First-principles data

compound, space group, system, functional, remark, result
adsorbate-free W(110), -, "band of the symmetric C-H stretch of CH3 bonded to Si (one mode per cell) at the reacting site after the step SiMe3(NMe2) → SiMe3* + NMe2*, cell area 1.1 nm²", DFT-PBEsol, such values missed their lab check in r2SCAN+rVV10; the product may have lower forms, harmonic normal-mode frequency 2928 cm⁻¹
AlN(0001) slab with three F adatoms per four first-layer Al atoms, -, "surface Al atom (bonded to 3 N, and to C of the adsorbate; 1.6 Å below the adsorbate-free surface's top heavy atom) beside reacted ZnEt2 (split into C2H5Zn (on F) and C2H5 (on Al)), adsorbate coverage of 1.00 per nm²", r²SCAN on r²SCAN+rVV10 geometries, the slab has an unscreened polarization field; other products may be lower, "ground-state QTAIM charge of Al 2.35 e; final-state Bader charge of Al, including the core-hole charge 2.50 e"
HCOOH adsorbed on F-terminated Si(100)-(2×1) with one F per dimer atom, -, "coverage 0.85 per nm², reacted: 1 of its O on 1 Si, its C on 1 Si, inserted into a surface bond, and in the surface 1 Si-Si bond opened", rev-vdW-DF2//r²SCAN+rVV10, not checked against measurements; other products may be lower, "ΔE_ads, reactive, from the gas phase (exothermic < 0) -1.20 eV"
amorphous In-Ga-Zn oxide (In:Ga:Zn = 3:2:1), -, "O atom (bonded to 2 In and 1 Ga at 1.82 to 2.19 Å), defect-free, quenched sample 8", LAK on r²SCAN geometries, such values missed their lab check; a learned potential made the glass, ¹⁷O NMR quadrupolar coupling parameter C_Q 5.39 MHz
the gas-phase ligand exchange RuOF4 + SiH2Cl2 → RuOClF3 + SiH2ClF, -, -, ωB97X-D3(BJ), -, "S(TS) − ΣS(isolated starting reactants) at 298 K and 1 bar for step 2 of 2 on the singlet path -171.7 J/(mol K); ΔZPE‡ relative to separated reactants (singlet path, step 2 of 2) 2.4 kJ mol⁻¹"
NH2 on the clean (001) surface of tetragonal β-Mo2N-type W2N, -, associative (non-dissociative) adsorption at 0.68 nm⁻², rev-vdW-DF2, "the same calculation in r2SCAN+rVV10 missed its lab check; the surface is metastable, as it has a lower form", E_ad (negative values indicate attraction to the surface) -3.89 eV
GaSb, F-43m, "under (110)[001] shear, all other stress components relaxed", DFT-PBEsol, -, true shear stress at a shear strain of 21% 7.06 GPa; true shear stress at a shear strain of 24.5% 7.60 GPa; true shear stress at a shear strain of 26.8% 7.77 GPa; true shear stress at a shear strain of 28% 7.76 GPa; true shear stress at a shear strain of 29.8% 7.47 GPa
hexagonal La2O3, P-3m1, "Cu on La's site, net spin 0 μB at charge 0 and 1 μB at charge -1", DFT (r2SCAN), it has rearranged away from the named sites; the host also self-traps holes; such energies were too low in their lab check, "vertical luminescence energy for valence-band hole capture, initial defect charge -1 0.22 eV; E_opt (vertical), hole photoionization to the valence band from charge 0 2.37 eV"